Simulation summary

## AuC₂Ti₄Zn (#187), B-for-C substitution, 1 in 8
PBEsol results
near-Fermi-level density of states (DOS, window half-width ≈ 0.4 eV): 0.736 states/eV per atom

## In₂Rh₃Ti (#123), Ta-for-Ti substitution, 1 in 4
PBEsol results
near-Fermi-level density of states (DOS, window half-width ≈ 0.4 eV): 0.617 states/eV per atom

## AuCu₂Y₄Zn (#166), Li-for-Au substitution, 1 in 4
HSEsol results
near-Fermi-level density of states (DOS, window half-width ≈ 0.4 eV): 0.568 states/eV per atom

## low-temperature orthorhombic lanthanum cuprate, Mn-for-Cu substitution, 1 in 4
PBEsol results
near-Fermi-level density of states (DOS, window half-width ≈ 0.4 eV): 0.125 states/eV per atom
spin polarisation in the vicinity of the Fermi level: 36.28 %
M_tot per cell: 4.007 Bohr magnetons
largest atomic spin magnetic moment: 3.181 Bohr magnetons